Formula & Space group & Theory & Strongest infrared line [cm-1] & Strongest infrared line's intensity [km/mol] & Total infrared intensity [km/mol] & Highest polar longitudinal frequency [cm-1] \\
\hline
Ca2Ga2Se2S3 & P-3m1 & r2SCAN+rVV10 and r2SCAN & 249 & 1113 & 2941 & 467 \\
MgZn4Se5 & P3m1 & r2SCAN meta-GGA & 200 & 652 & 1970 & 341 \\
barium hexagallate & P6$_{3}$mc, #186 & r2SCAN meta-GGA & 512 & 2821 & 21917 & 753 \\
lanthanum gallate & Pm$\bar{3}$m, #221 & r2SCAN meta-GGA & 269 & 1879 & 4458 & 716 \\
RhPO4 & Imma & r2SCAN meta-GGA & 1171 & 1313 & 4959 & 1259 \\
Mg6Ge2Si & Immm & r2SCAN meta-GGA & 236 & 1007 & 4614 & 332 \\
CaFeF5 & P21/c & r2SCAN+U and HSE06 & 520 & 405 & 2377 & 662 \\
Cu$_{3}$TaTe$_{2}$S$_{2}$ & Cmm2, #35 & r2SCAN meta-GGA & 402 & 164 & 329 & 413 \\